Simulation summary

At the r²SCAN+rVV10 level, a C atom (in C2H7HfO3; bonded to 3 H and O; one of 2 alike) of the adsorbed product of the step O-Hf(OMe)3* + H2O → O-Hf(OH)(OMe)2* + MeOH (earlier: Hf(OMe)4 monomer binds at O-H and loses OMe as MeOH) on α-cristobalite SiO2(101) with 4.9 single silanols per nm² (coverage 0.61 per nm²) (remark: the product may have lower forms) shows an interatomic distance between bonded C and H atoms of 1.09 Å, an interatomic distance between bonded C and O atoms of 1.41 Å and a vertical position with respect to the top non-H surface atom prior to adsorption of 1.4 Å.